| formula | case | theory | remark | result |
|---|---|---|---|---|
| elementary step SiCl2F* → SiCl2* + F* on the Si-terminated (011) surface of PtSi (axes b < a < c) | - | RPBE//rev-vdW-DF2 | not checked against measurements | ΔEr (each adsorbed species calculated separately) -0.08 eV |
| hydroxylated ZrO2(-111) in the monoclinic phase, with 4.5 bridging OH/nm² | reaction OH* + BuPO3H2 → O2P(OH)Bu* + H2O (BuPO3H2 = butylphosphonic acid), in-plane cell area 1.33 nm² | HSE06-D3(BJ)//r²SCAN+rVV10 | not checked against measurements | reaction energy from the separated reactants to the adsorbed products -3.09 eV; ΔE, separated reactants → separated products -1.77 eV; energy of desorption of the volatile product 1.32 eV |
| 2×1-reconstructed Ge(100) with both atoms of each dimer terminated by one H apiece | reaction Ge-H* + BuSH → Ge-SBu* + H2 (BuSH = butanethiol), in-plane cell area 1.28 nm² | ωB97M-V//r²SCAN+rVV10 with a CCSD(T) cluster correction | not checked against measurements | reaction energy from the separated reactants to the adsorbed products -0.76 eV; ΔE, separated reactants → separated products -0.71 eV; energy of desorption of the volatile product 0.06 eV |
| bare Si(001)-(2×1) surface, biaxial strain +3.0% | reaction Pb (adatom) + Si (top layer) → Pb (top layer) + Si (adatom) (an adatom's exchange into the top layer), in-plane supercell area 2.51 nm² | r²SCAN+rVV10 | not checked against measurements | energy of the products relative to the reactants 0.27 eV |
| Langmuir–Hinshelwood step MoO(OH)Br2* + H* → MoOBr2* + H2O* on the Si-terminated (10-11) plane of hexagonal-phase MoSi2 | - | r²SCAN+rVV10//rev-vdW-DF2 | this method puts whole depositions too far uphill | ΔEr (each adsorbed species calculated separately) 0.49 eV |
| reaction Cu(dmap)* → Cu(CH3N(CH3)CH2CH(CH2)O)* + H* on Al-terminated θ-CuAl2(001) | dmap: 1-dimethylamino-2-propoxide | optB88-vdW//rev-vdW-DF2 | this method puts whole depositions too far uphill | ΔEr (each adsorbed species calculated separately) 0.09 eV |
| bond scission of adsorbed SiClCH3 that gives SiCH3* and Cl* on ruthenium (0001) | - | rev-vdW-DF2 | not checked against measurements | ΔEr (each adsorbed species calculated separately) -0.77 eV |
| amorphous HfO2 with 6.7 OH per 100 Å² of surface | reaction GeH4 → GeH3* + H*, in-plane cell area 1.19 nm² | optB88-vdW//r²SCAN+rVV10 | not checked against measurements; one patch of a glass that a learned potential made; the product is barely a minimum | reaction energy from the separated reactants to the adsorbed products 1.01 eV |